DFT results

| compound | space group | functional | static relative permittivity |
|---|---|---|---|
| PbCdSeTe | Pmm2 | GGA-PBE | 12.7 |